When C30H26Cu3N4O10 in P-1 is calculated with HSE06 hybrid DFT, the calculated least direct gap is 2.14 eV. We ran r²SCAN+rVV10 on NiBa₂ in #12 and found that its largest spin moment within a sphere is 0.37 μB. We ran r2SCAN meta-GGA on Li₂InHP₂O₈ in #4 and found that its volume is 10.7 Å³/atom. When Ag₂Mg₂Sr in #139 is calculated with r2SCAN meta-GGA, the interband ε2 (0.5 eV) is 52, the interband ε2 (0.75 eV) is 55, the interband ε2 (1 eV) is 38, the interband ε2 (1.25 eV) is 29, the interband ε2 (1.5 eV) is 17 and the interband ε2 (2 eV) is 6.7. We ran r2SCAN meta-GGA on Zn₅Pd₅La₂ in #47 and found that its width of hyperbolic range is 0.00 eV and its mean interband ε2 from 800 to 2500 nm is 34. When SnMg₄N₄ in #2 is calculated with HSE06 hybrid DFT, the calculated least direct gap is 1.74 eV, the calculated band gap with spin-orbit coupling is 1.74 eV and the calculated least direct gap with spin-orbit coupling is 1.74 eV. When ZnAg₅ in #155 is calculated with r2SCAN meta-GGA, the formation energy is 0.00 eV/atom. We ran r2SCAN meta-GGA on Cr6Ni16Si7 in Fm-3m and found that its mean Bader basin volume (Cr) is 11.8 Å³, its mean Bader basin volume (Ni) is 11.8 Å³ and its mean Bader basin volume (Si) is 10.9 Å³.